Q: What does DFT (PBEsol) give for rhombohedral Ba2NiP (R3m)?
A: The mean atomic volume is 31.0 A^3/atom.

Q: What does DFT (PBEsol) give for a neutral vacant Ti site (Va_Ti) (site 1 of 3) in orthorhombic Ti5Ta2Pd (Fmm2) (32-atom simulation cell, with respect to the elemental phases)?
A: The formation energy E_f is 1.55 eV.

Task: estimate the DFT (r2SCAN) result for Zr substituting for La (3-fold site) in La7Pt2Te2 (Imm2) (1 in 21).
Answer: substitution energy 1.61 eV

Q: What does AM05 give for trigonal Fe6Ga2B (P31m)?
A: The D(E) averaged from about 0.4 eV below to about 0.4 eV above EF is 0.736 states/eV per atom, the spin polarization near the Fermi level is -44.46 % and the largest local spin magnetic moment μ_spin is 2.417 μ_B.